Formula & Symmetry & Theory & Result \\
\hline
Co$_3$Cu$_4$YO$_{12}$ & Im-3, #204 & r2SCAN+U & EFG tensor eigenvalue V$_{zz}$ for Co -9.62 ×10²¹ V/m²; asymmetry parameter of the electric field gradient at Co 0.34; magnitude of C$_Q$(Co) 97.7 MHz; highest nuclear quadrupole resonance frequency of cobalt 20.7 MHz; EFG tensor eigenvalue V$_{zz}$ for O -10.4 ×10²¹ V/m²; asymmetry parameter of the electric field gradient at O 0.46 \\
Pt$_4$RhFe$_5$ & Pmmm, #47 & DFT-r2SCAN & EFG tensor eigenvalue V$_{zz}$ for Rh 1.89 ×10²¹ V/m²; asymmetry parameter of the electric field gradient at Rh 0.78 \\
Ca2Ni15Cu2 & R-3m & DFT-r2SCAN & EFG tensor eigenvalue V$_{zz}$ for Ca 1.46 ×10²¹ V/m²; asymmetry parameter of the electric field gradient at Ca 0.00; magnitude of C$_Q$(Ca) 1.44 MHz; highest nuclear quadrupole resonance frequency of calcium 0.308 MHz; EFG tensor eigenvalue V$_{zz}$ for Cu 2.17 ×10²¹ V/m²; asymmetry parameter of the electric field gradient at Cu 0.00 \\
Ir$_3$Ta$_2$B$_5$ & Imm2, #44 & DFT-r2SCAN & EFG tensor eigenvalue V$_{zz}$ for Ta 14.5 ×10²¹ V/m²; asymmetry parameter of the electric field gradient at Ta 0.45; magnitude of C$_Q$(Ta) 1111 MHz; highest nuclear quadrupole resonance frequency of tantalum 233 MHz \\
ScZrZn4 & F-43m & DFT-r2SCAN & EFG tensor eigenvalue V$_{zz}$ for Sc 0.00 ×10²¹ V/m²; EFG tensor eigenvalue V$_{zz}$ for Zr 0.00 ×10²¹ V/m²; EFG tensor eigenvalue V$_{zz}$ for Zn 3.42 ×10²¹ V/m²; asymmetry parameter of the electric field gradient at Zn 0.00; magnitude of C$_Q$(Zn) 10.1 MHz; highest nuclear quadrupole resonance frequency of zinc 3.02 MHz \\
Li4Sr3Sb4 & Immm & r2SCAN+rVV10 & EFG tensor eigenvalue V$_{zz}$ for Li -0.03 ×10²¹ V/m² \\
InPdRhTi & I-4m2, #119 & DFT-r2SCAN & EFG tensor eigenvalue V$_{zz}$ for Ti -0.23 ×10²¹ V/m²; asymmetry parameter of the electric field gradient at Ti 0.00; magnitude of C$_Q$(Ti) 1.38 MHz; highest nuclear quadrupole resonance frequency of titanium 0.295 MHz; EFG tensor eigenvalue V$_{zz}$ for Rh -3.58 ×10²¹ V/m²; asymmetry parameter of the electric field gradient at Rh 0.00 \\
Zn$_2$Ir$_5$SiB$_2$ & P4/mbm, #127 & DFT-r2SCAN & EFG tensor eigenvalue V$_{zz}$ for B 0.31 ×10²¹ V/m²; asymmetry parameter of the electric field gradient at B 0.64; magnitude of C$_Q$(B) 0.300 MHz; highest nuclear quadrupole resonance frequency of boron 0.160 MHz \\